YSb3S6 [P21/m] by Boltzmann equation in r2SCAN+rVV10 -> ratio of coherence conductivity κc to total lattice thermal conductivity κL at 300 K (BTE with the r2SCAN functional) 15.18 %, r2SCAN BTE mode-averaged phonon linewidth normalized by frequency at 300 K 4.20 %, isotropic average of the lattice thermal conductivity tensor at 300 K (Boltzmann transport, r2SCAN meta-GGA) 1.63 W/(m K)
tsumoite (BiTe) by r2SCAN+rVV10 -> calculated electronic band gap 0.00 eV
Pr₃BiTe₂ [Cmmm] by r2SCAN+rVV10 -> shear modulus G 30 GPa, modulus of elasticity in tension 77 GPa
Ba4ZrO6 [R-3c] by r2SCAN -> ρ 6.05 g/cm³, decomposition energy (negative if stable) 53 meV atom⁻¹, cohesive energy of the solid 5.91 eV/atom
ZrSi₂ [Fddd] by r2SCAN -> ρ 4.92 g/cm³, decomposition energy (negative if stable) 131 meV atom⁻¹, cohesive energy of the solid 5.53 eV/atom, DOS at the Fermi level 0.32 per eV per atom [measured: ZrSi2 (orthorhombic, Cmcm): density 4880 kg/m³, or 4.88 g/cm³]
α-NbO₂ by HSE06 -> net spin moment 0.00 μB/atom
ordered CaSn₀.₅Ge₀.₅N₂ [Pmn2₁] by HSE06 -> calculated electronic band gap 2.10 eV
Hf4CO [P21/c] by r2SCAN+rVV10 -> width of the photon-energy range with indefinite permittivity 0.00 eV, metric chroma (C*) 4, lightness L* 71, a* 3, b* 2, smallest eigenvalue of the plasma frequency tensor 2.40 eV
ordered Cd₀.₂₅Zn₀.₇₅S [I4̄2m] by r2SCAN -> shear modulus G 29 GPa, modulus of elasticity in tension 78 GPa
Ba3O2 [I41md], (101) surface by r2SCAN+rVV10 -> surface energy per unit area 0.40 J/m2
Er₃Ni₃Cu [Cmcm] by r2SCAN -> room-temperature resistivity 46.3 μΩ-cm
AlCrCl₆ [C2] by r2SCAN+U+rVV10 -> shear modulus G 14 GPa, modulus of elasticity in tension 36 GPa
(107) Ti₄Rh₃ surface [I4/mmm] by r2SCAN -> surface energy per unit area 1.90 J/m2
Li2Zn2W2O9 [P-3c1] by r2SCAN+rVV10 -> ρ 6.85 g/cm³, decomposition energy (negative if stable) 31 meV atom⁻¹, cohesive energy of the solid 5.48 eV/atom
ordered Ta₀.₅Nb₀.₅ON [C2/m] by DD-r2SCANH with spin-orbit coupling -> DD-r2SCANH minimum direct gap minus fundamental gap 0.07 eV
TaMo7 [Immm], (103) surface by r2SCAN -> surface energy per unit area 3.32 J/m2